Calculated properties

r2SCAN+D3(BJ) run on TiWMo₂Se₄Te₄ (space group Cm) finished: density of states within about 0.4 eV of the Fermi level = 0.349 states/eV per atom, energy of mixing from WMoSe2Te2 and TiMoSe2Te2 in the C2/m structure = 0.905 meV/atom
HSE06 run on La₂Rh₃Zn (space group P6₃/mmc) finished: density of states within about 0.4 eV of the Fermi level = 0.462 states/eV per atom
r2SCAN+SOC run on Ta₂NbNi₃Al₆ (space group Cm), neutral vacancy on the Ni sublattice (next to 4 Al, 3 Ni and 4 Ta), 36-atom simulation cell finished: density of states within about 0.4 eV of the Fermi level = 0.614 states/eV per atom
BEEF-vdW run on ZrCo2Zn (space group P4/mmm), Cd substituting for Zn, 1 in 8 finished: density of states within about 0.4 eV of the Fermi level = 0.359 states/eV per atom
HSE06 run on FeCo₅Al₆ (space group Cmmm) finished: density of states within about 0.4 eV of the Fermi level = 0.142 states/eV per atom
PBEsol run on Ru₂IrCuAl₄ (space group P4/mmm), Cd replacing Al, substitution level 1/16 finished: density of states within about 0.4 eV of the Fermi level = 0.362 states/eV per atom
SCAN+rVV10 run on CaRh₄As₃ (space group P4/mmm), Ge replacing As (8-fold site), substitution level 1/12 finished: density of states within about 0.4 eV of the Fermi level = 0.384 states/eV per atom
SCAN run on C40 TaGe₂ finished: density of states within about 0.4 eV of the Fermi level = 0.310 states/eV per atom
PBEsol run on Mg₂Cu (space group Fddd) finished: density of states within about 0.4 eV of the Fermi level = 0.335 states/eV per atom
LDA run on Sc₄Ru₂GaSn (space group R-3m), Pb replacing Sn, substitution level 1/4 finished: density of states within about 0.4 eV of the Fermi level = 0.540 states/eV per atom
PBEsol run on Rh₃In (space group I4/mmm), Zn replacing In, substitution level 1/8 finished: density of states within about 0.4 eV of the Fermi level = 1.009 states/eV per atom
r2SCAN run on Ti₂CrRh₂CoAl₂ (space group P-4m2), Ru replacing Rh (site 1 of 2), substitution level 1/8 finished: density of states within about 0.4 eV of the Fermi level = 0.531 states/eV per atom, net spin moment of the cell = 15.35 μB, largest spin moment on one atom = 2.671 μB